We ran DFT-PBE on a neutral Hf vacancy (site 1 of 2) in Hf3ZrO8 (P-4m2, #115) (48-atom cell, from the pure elements) and found that its energy of formation is 16.10 eV.
We ran DFT-r2SCAN on a neutral Te vacancy (next to 2 Bi and 1 Sb) in a sheet of BiSbSeTe2 (20-atom cell) (remark: doubtful) and found that its ionization potential (IP) is 4.83 eV.
When the MoCo3(111) surface (Pm-3m, #221) (4.1 Å film) is calculated with DFT-r2SCAN (remark: doubtful), the work function φ is 5.04 eV.
We ran DFT-r2SCAN on W3MoO12 (Cm, #8) and found that its cell length a is 10.73 Å, its unit-cell edge length b is 10.74 Å, its cell length c is 3.903 Å and its lattice angle β of the conventional cell is 90.03 degrees.